First-principles data

(001)-oriented polar orthorhombic Hf0.5Zr0.5O2 (space group Pca2_1) between short-circuited tantalum-terminated TaN(111) electrodes, 8 cation layers thick, ordered alloy, rock-salt TaN strained to match the film, abrupt interfaces, single domain, polarization referenced to cubic fluorite, 1/2 extra F per outermost cation at the top interface, polarization pointing toward that interface by r²SCAN+rVV10 (remark: not checked against measurements; an electrode reconstructed; an electrode reconstructed in the reference capacitor; includes any change in the interface's reconstruction) => energy change from the stoichiometric interface (relative to F2 at 0 K, uncorrected) -4.38 eV per F added
orthorhombic (Pca2_1) ZrO2(001) ferroelectric capacitor with W(110) electrodes at zero bias, 8 cation planes thick, bcc W strained to fit the film, abrupt single-domain model, polarization counted from cubic fluorite, with 1/2 F added for each outermost cation at its top interface, polarized away from the top interface by PBEsol with a finer k-mesh on r²SCAN+rVV10 geometries (remark: not checked against measurements; includes any change in the interface's reconstruction) => energy change from the stoichiometric interface (relative to F2 at 0 K, uncorrected) -3.64 eV per F added
slab of Pca2_1 Hf0.5Zr0.5O2(001) in contact on both sides with the Si face of short-circuited CoSi2(001) electrodes, 8 cation planes thick, ordered alloy, fluorite-type CoSi2 strained to fit the film, abrupt single-domain model, polarization counted from cubic fluorite, with 1/2 F added for each outermost cation at its top interface, polarized toward the top interface by LDA on r²SCAN+rVV10 geometries (remark: not checked against measurements; the electrode is strained by up to 5.1%; includes any change in the interface's reconstruction) => energy change from the stoichiometric interface (relative to F2 at 0 K, uncorrected) -3.65 eV per F added